[optB88-vdW] Ag5Li3 (space group #123), ε_biax = +0.5% in the (110) plane: average volume per atom = 17.7 Å3/atom
[DFT-PBEsol] Ga5Al3As8 (space group R3m), R3m order with 12% unlike pairs: average volume per atom = 22.8 Å3/atom